Calculated properties

Crystal  Case  Functional  Remark  Onset of the O K-edge absorption (where the cross-section reaches 0.25 Mb) [eV]  Centroid of the O K-edge absorption (over 528 to 548 eV) [eV]  Peak energy of the O K-edge absorption (the only peak) [eV]
amorphous multicomponent oxide with In, Ga and Zn cations in a mole ratio of 1:2:1  mean spectrum of 8 random O atoms, quenched sample no. 4, free of defects, convolved with a 1 eV broadening function, energies calibrated on the observed peak of ZnO  r2SCAN with a full core hole  such values missed their lab check; a learned potential made the glass  532.22  538.55  534.3
amorphous multicomponent oxide with In, Ga and Zn cations in a mole ratio of 5:1:6  mean spectrum of 8 random O atoms, quenched sample no. 3, free of defects, convolved with a 1 eV broadening function, energies calibrated on the observed peak of ZnO  r2SCAN with half a core hole  such values missed their lab check; a learned potential made the glass  531.61  538.64  535.9